Calculated properties

Crystal; Symmetry; System; Functional; Result
PtZr2Si2; P4/mbm; Pt-site Ir, 1 in 6; DFT-PBEsol; DOS within ~0.4 eV of E_F 0.449 states/eV per atom
Ga2Mo2C; P63/mmc; Ga-site Ge, 1 in 16; r2SCAN+SOC; DOS within ~0.4 eV of E_F 0.391 states/eV per atom
InPdPtSc; F-43m; -; r2SCAN+SOC; DOS within ~0.4 eV of E_F 0.459 states/eV per atom
NiCoCaSi2; I-4m2; -; r2SCAN+rVV10; DOS within ~0.4 eV of E_F 0.605 states/eV per atom
AuPt3La4; Pmm2; neutral La interstitial, 32-atom cell; DFT-PBEsol; DOS within ~0.4 eV of E_F 0.755 states/eV per atom
MoWNb2; P4/mmm; neutral W on the Mo site, 32-atom cell; DFT-r2SCAN; DOS within ~0.4 eV of E_F 0.659 states/eV per atom
Pt2Cu2Al; R-3m; -; MS-B86bl; DOS within ~0.4 eV of E_F 0.583 states/eV per atom
Sn5Ge4Si3; Cm; Bi substituting for Sn (next to 1 Ge and 3 Sn), 1 in 15; HSEsol; DOS within ~0.4 eV of E_F 0.177 states/eV per atom
PtSn2TiSe8; P2/m; neutral Se on the Sn site (site 2 of 2), 24-atom cell; r2SCAN+rVV10; DOS within ~0.4 eV of E_F 0.155 states/eV per atom
MgTaPd6; P4/mmm; -; DFT-r2SCAN; DOS within ~0.4 eV of E_F 0.489 states/eV per atom
theta-tantalum nitride; P-6m2; N-site H, 12.5% H; MS1; DOS within ~0.4 eV of E_F 0.314 states/eV per atom
Ta2Se; P4/nmm; Lu substituting for Ta (14-fold site), 1 in 16; HSE12s; DOS within ~0.4 eV of E_F 0.424 states/eV per atom
In3Pd; Cmcm; -; DFT-PBEsol; DOS within ~0.4 eV of E_F 0.334 states/eV per atom
Ti2Pt2S3Se5; Pm; neutral S vacancy (site 2 of 3), 24-atom cell; DFT (LDA); DOS within ~0.4 eV of E_F 0.377 states/eV per atom
WNbS2Se2; Cm; neutral S on the Se site (site 1 of 4), 24-atom cell; HSE06+D3(BJ); DOS within ~0.4 eV of E_F 0.295 states/eV per atom
NbTa2TiC4; P4/mmm; neutral Nb on the Ta site, 32-atom cell; DFT-PBEsol; DOS within ~0.4 eV of E_F 0.319 states/eV per atom
AgLa2Si; P21/m; neutral Si interstitial, 32-atom cell; r2SCAN+SOC; DOS within ~0.4 eV of E_F 0.824 states/eV per atom
WNbS3Se; -; neutral Se on the S site (site 2 of 3) in a sheet, 36-atom cell; GFN1-xTB (tight binding); DOS within ~0.4 eV of E_F 0.597 states/eV per atom
Ni2CuV18P3; P3; -; vdW-DF2; DOS within ~0.4 eV of E_F 1.149 states/eV per atom
Ta4Hf3C7; P1; -; vdW-DF3-opt2; DOS within ~0.4 eV of E_F 0.265 states/eV per atom
MoZr3Hf2N6; P31m; neutral missing Hf atom, 36-atom cell; v2-sregTM; DOS within ~0.4 eV of E_F 0.397 states/eV per atom
CrTl2FCl3; Immm; -; DFT-PBEsol; "DOS within ~0.4 eV of E_F 0.196 states/eV per atom; spin polarisation of the electronic states near the Fermi level 89.88 %; maximum spin magnetic moment on a single atom 3.208 μ_B"
ScSrSb; P4/nmm; Sc-site Ti, 1 in 8; mBEEF; "DOS within ~0.4 eV of E_F 0.683 states/eV per atom; spin polarisation of the electronic states near the Fermi level 14.60 %; net spin magnetic moment per cell 1.03 μ_B; maximum spin magnetic moment on a single atom 1.609 μ_B"
FeCo5; R32; Cr substituting for Fe, 1 in 4; DFT-r2SCAN; "DOS within ~0.4 eV of E_F 0.987 states/eV per atom; spin polarisation of the electronic states near the Fermi level -59.38 %; net spin magnetic moment per cell 45.01 μ_B; maximum spin magnetic moment on a single atom 2.821 μ_B"
ZnSc6Sb2; P-62m; -; DFT-r2SCAN; DOS within ~0.4 eV of E_F 1.139 states/eV per atom
GaPd12Mg3; P4/mmm; -; r2SCAN+rVV10; DOS within ~0.4 eV of E_F 0.778 states/eV per atom
NbVO4; Pmma; Nb-site Hf, 1 in 4; DFT-PBEsol; "DOS within ~0.4 eV of E_F 0.331 states/eV per atom; spin polarisation of the electronic states near the Fermi level 78.37 %; net spin magnetic moment per cell 6.939 μ_B; maximum spin magnetic moment on a single atom 1.240 μ_B"
Ti6Ga2N; P4/mmm; neutral N vacancy, 36-atom cell; r2SCAN+SOC; DOS within ~0.4 eV of E_F 1.014 states/eV per atom
Sn2YMg; I-42m; -; DFT (LDA); DOS within ~0.4 eV of E_F 0.292 states/eV per atom
NbMo2CrN4; P3m1; Sb substituting for Nb, 1 in 4; DFT (LDA); DOS within ~0.4 eV of E_F 0.459 states/eV per atom
HfZr2Ag; P4/mmm; -; SCAN+rVV10; DOS within ~0.4 eV of E_F 0.825 states/eV per atom
TiPt4Se5Te5; P3m1; -; rVV10; "DOS within ~0.4 eV of E_F 0.458 states/eV per atom; spin polarisation of the electronic states near the Fermi level 9.00 %; maximum spin magnetic moment on a single atom 0.203 μ_B"